First-principles data

1. Ba$_3$Al$_2$GeSi (C2/c): r²SCAN ρ$_{calc}$ 4.227 g/cm³, mean nearest-neighbor separation 2.973 Å, cell length a 6.725 Å, b-axis length 19.99 Å, unit-cell parameter c 6.725 Å, conventional-cell β 99.98 degrees
2. CdTiN$_2$ (Pna2$_1$): r²SCAN ρ$_{calc}$ 5.576 g/cm³, mean nearest-neighbor separation 2.006 Å, cell length a 5.864 Å, b-axis length 6.930 Å, unit-cell parameter c 5.519 Å, mean distance d$_{avg}$ of the 4 nearest atoms from the Cd site 2.279 Å